PBE0@PBE predicts that a 2D form of Janus SnSSe (P3m1) (1 layer) (remark: doubtful) has an E_vac − E_VBM of 7.23 eV.
SevenNet-0 (machine-learned potential) gives a neutral Zn-on-S antisite defect in ordered ZnS0.5Se0.5 (P-4m2) (32-atom cell, from the pure elements) an E_f of 3.24 eV.
PBE gives Sc2Nb2AuAg(010) surface (Cm) (9.1 Å film) a surface energy per unit area of 1.49 J/m^2.
PBE predicts that As substituting for Se (site 4 of 5) in NbMo3Se5Te3 (P3m1) (20% As) has a total spin magnetic moment of the cell of 0.000 Bohr magnetons and a largest local spin magnetic moment μ_spin of 0.000 Bohr magnetons.
r2SCAN predicts that a 2D form of MgI2 has an electron affinity χ of 2.48 eV.
PBEsol predicts that PtPdGeSi(010) surface (P21/m) (7.2 Å film) has a surface energy per unit area of 1.52 J/m^2.
LDA gives Ge replacing Si (site 1 of 2) in MgZnSi2O6 (R3) (1 in 8) (remark: doubtful) a substitution energy of 3.21 eV.
r2SCAN+D3(BJ) gives Hf2Sn2S3Se5 (Cm) (remark: doubtful) a harmonic average of the effective mass of holes over crystal directions of 0.641 mₑ.
PBE gives Sn2Ge2C(010) surface (Cm) (3.9 Å film) a mean nearest-neighbor separation of 2.249 Å, a slab thickness between the outermost nuclei of 4.158 Å and a minimum distance between any two atoms of 1.918 Å.
r2SCAN gives a neutral Ti interstitial in Ti5Si3 (P63/mcm) (32-atom cell, Si-rich) an E_f of 4.17 eV.
LDA gives ullmannite-type PdSbTe(001) surface (13.3 Å film) a mean density of states in a window of roughly ±0.2 eV centred on EF of 0.456 states/eV per atom.
PBE gives a neutral vacant Se site (site 1 of 3) in ordered ZnSe0.5Te0.5 (P3m1) (36-atom cell) a calculated largest eigenvalue gap in the neighborhood of the Fermi level of 0.913 eV and a calculated energy gap between occupied and unoccupied states of 0.913 eV. When undoped ZnSe0.5Te0.5 (alloy, F-43m) is measured, the band gap is 2.12 eV.
PW91 gives a neutral C interstitial in Sn4C3Ge (R3m) (32-atom cell) a mean density of states in a window of roughly ±0.4 eV centred on EF of 0.160 states/eV per atom.
r2SCAN+D3(BJ) predicts that neutral Cu in an interstitial position in Sb2Te3 (R-3m) (35-atom cell, Sb-rich) (remark: doubtful: it includes the strain energy of another functional's geometry) has an E_f of 1.17 eV.
r2SCAN predicts that a neutral Li interstitial in LaYH6O6 (P-6) (28-atom cell) has a maximum atomic displacement in the host lattice of 1.238 Å.
PBE gives neutral H in an interstitial position in YTaO4 (P21) (24-atom cell, from the pure elements) an E_f of 1.65 eV.
PBEsol predicts that MoNi(101) surface (P4/mmm) (10.7 Å film) has a surface energy per unit area of 2.57 J/m^2.
RPBE predicts that ScGa3In2N6 (Pm) (remark: doubtful: it includes the strain energy of another functional's geometry) has a mixing energy relative to Sc2InN3 and Ga2InN3 in the P21/m structure of 49.41 meV atom⁻¹.
HSE06@PBE gives 2H-GaS a calculated largest eigenvalue gap in the neighborhood of the Fermi level of 2.244 eV and a calculated energy gap between occupied and unoccupied states of 2.244 eV. In experiments on it, the band gap is 2.5 eV.
PBE+D3(BJ) predicts that Nb5S8 (C2/m) has an average interlayer distance d of 12.18 Å.
MACE-MPA-0 (machine-learned potential) gives PbCrO4(010) surface (Cmmm) (10.1 Å film) a surface energy per unit area of 0.55 J/m^2.
PBE gives Ni3Pt5GeSi7 (Pm) an E_form of -0.58 eV atom⁻¹.
HSE06 gives ScInAlN3 (P3m1) a calculated largest eigenvalue gap in the neighborhood of the Fermi level of 2.865 eV and a calculated energy gap between occupied and unoccupied states of 2.865 eV.
SevenNet-l3i5+D3(BJ) (machine-learned potential) gives InScTe3 (Cm) a cell volume per atom of 29.4 Å³ per atom.